β-ZrF4(-111), top Zr atom (originally bonded to 6 F) carrying 2 Me2amd (the surface has 2 F fewer; Me2amd = N,N'-dimethylacetamidinate), 1.80 nm² cell | r2SCAN+rVV10 | Bader atomic charge of Zr: 2.67 e | total ligand charge from Bader analysis: -0.96 e | outward displacement Δz of the zirconium atom: 0.48 Å | shortest Zr–surface bond length: 2.18 Å | number of remaining Zr–surface bonds: 4